DFT results

[PBEsol] La₂AuCu₄Si₃ (space group C222), Ga dopant on a Si site (4-fold site), 1 out of 9: cell length a = 5.901 angstrom, length of lattice vector b = 5.909 angstrom, length of lattice vector c = 9.906 angstrom, average bond length at the dopant site (4 nearest neighbors) = 2.597 angstrom, lattice volume change on a per-atom basis = 0.542 %
[r²SCAN+D3(BJ)] Zr₃TiSe₈ (space group R3̄m): calculated electronic band gap = 0.24 eV
[PBEsol] YZnAsO (space group R3̄m), neutral O interstitial, 32-atom supercell, elemental reference states: energy of formation = -2.09 eV
[HSE12s] Ti₄Zn (space group I4/mmm): density of states within about 0.4 eV of the Fermi energy = 0.829 states/eV per atom